With r2SCAN + transition-state theory with r2SCAN vibrations, we obtain for Cu3Al (space group Pmmn) (0.2 at.% excess Al, with the a axis shorter than b) (remark: this method missed its lab check on diffusion in compounds; leaves out a mechanism that could be faster; a lower path may exist) an E_a(Cu, ∥ c, 300 °C) for net transport, non-tracer of 1.86 eV, a log₁₀(D_c / cm² s⁻¹) for net Cu transport at 100 °C (non-tracer) of -27.0, a log₁₀(D_c / cm² s⁻¹) for net Cu transport at 300 °C (non-tracer) of -18.2, a log₁₀(D_c / cm² s⁻¹) for net Cu transport at 400 °C (non-tracer) of -15.8, a pre-exponential factor of the net-transport (non-tracer) diffusion coefficient of Cu along the c axis of 0.01 cm²/s and an activation volume of the non-tracer, net-transport diffusivity of Cu in the [001] direction of 0.85 atomic volumes.

With RPBE + transition-state theory with r2SCAN vibrations, we obtain for CuAl (space group C2/m) (0.2 at.% excess Al, cell with β = 125°) (remark: the same calculation in r2SCAN missed its lab check on diffusion in compounds; leaves out a mechanism that could be faster; a lower path may exist) an E_a of the net-transport (non-tracer) diffusivity of Cu along a at 300 °C of 1.21 eV, a lg D of Cu parallel to a at 100 °C, mass-transport diffusivity rather than tracer diffusivity, D in cm² s⁻¹ of -18.9, a lg D of Cu parallel to a at 300 °C, mass-transport diffusivity rather than tracer diffusivity, D in cm² s⁻¹ of -13.1 and a lg D of Cu parallel to a at 400 °C, mass-transport diffusivity rather than tracer diffusivity, D in cm² s⁻¹ of -11.5.